[hybrid DFT (HSE06)] AgSi2P3 in Imm2: computed electronic band gap = 0.33 eV
[DFT (r2SCAN)] Hf₆Sr₂BaN₉ in P3̄m1, no. 164: reflectivity difference ΔR between polarisations at λ = 633 nm = 13 points, mean interband contribution to Im ε between 800 and 2500 nm = 4.6, mean absorption cross section per unit volume of a small sphere in water at wavelengths from 700 to 1350 nm = 31.3 μm² per μm³, mean absorption cross section per unit volume of a small sphere in water at wavelengths from 400 to 700 nm = 9.0 μm² per μm³